Computed values

Within a constant relaxation time in r2SCAN with spin-orbit coupling, sulvanite-type copper vanadium telluride (temperature: 300, doping: 20) is found to have a thermopower at 300 K for electron doping of 10²⁰ cm⁻³ within the constant scattering time approximation of -340 uV/K and a Seebeck coefficient at 300 K and a hole concentration of 10²⁰ cm⁻³ in the constant relaxation time approximation of 114 uV/K. Within a constant relaxation time in r2SCAN, full-Heusler TiFe2Si (temperature: 300, doping: 20) is found to have a thermopower at 300 K for electron doping of 10²⁰ cm⁻³ within the constant scattering time approximation of -370 uV/K and a Seebeck coefficient at 300 K and a hole concentration of 10²⁰ cm⁻³ in the constant relaxation time approximation of 145 uV/K. ZnBa2As2 [#72] (temperature: 300, doping: 20) was studied in a constant relaxation time in r2SCAN with spin-orbit coupling, where its thermopower at 300 K for electron doping of 10²⁰ cm⁻³ within the constant scattering time approximation equals -103 uV/K and its Seebeck coefficient at 300 K and a hole concentration of 10²⁰ cm⁻³ in the constant relaxation time approximation equals 238 uV/K. Within a constant relaxation time in r2SCAN with spin-orbit coupling, Pb3Sr5 [#140] (temperature: 300, doping: 20) is found to have a thermopower at 300 K for electron doping of 10²⁰ cm⁻³ within the constant scattering time approximation of -18 uV/K and a Seebeck coefficient at 300 K and a hole concentration of 10²⁰ cm⁻³ in the constant relaxation time approximation of -7 uV/K. Within a constant relaxation time in r2SCAN with spin-orbit coupling, Pb4AuRb3 [#59] (temperature: 300, doping: 20) is found to have a thermopower at 300 K for electron doping of 10²⁰ cm⁻³ within the constant scattering time approximation of -143 uV/K and a Seebeck coefficient at 300 K and a hole concentration of 10²⁰ cm⁻³ in the constant relaxation time approximation of 198 uV/K. Within a constant relaxation time in r2SCAN with spin-orbit coupling, AgCuZnSiTe4 [I-4] (temperature: 300, doping: 20) is found to have a thermopower at 300 K for electron doping of 10²⁰ cm⁻³ within the constant scattering time approximation of -65 uV/K and a Seebeck coefficient at 300 K and a hole concentration of 10²⁰ cm⁻³ in the constant relaxation time approximation of 102 uV/K. YCu3S3 [R-3] (temperature: 300, doping: 20) was studied in a constant relaxation time in r2SCAN with spin-orbit coupling, where its thermopower at 300 K for electron doping of 10²⁰ cm⁻³ within the constant scattering time approximation equals -199 uV/K and its Seebeck coefficient at 300 K and a hole concentration of 10²⁰ cm⁻³ in the constant relaxation time approximation equals 154 uV/K. CaSrGe [#62] (temperature: 300, doping: 20) was studied in a constant relaxation time in r2SCAN with spin-orbit coupling, where its thermopower at 300 K for electron doping of 10²⁰ cm⁻³ within the constant scattering time approximation equals -54 uV/K and its Seebeck coefficient at 300 K and a hole concentration of 10²⁰ cm⁻³ in the constant relaxation time approximation equals 184 uV/K.